DFT results

With DFT (r2SCAN), we obtain for RbCu5Se3 (Pmma) a formation energy from the elements of -0.40 eV atom⁻¹.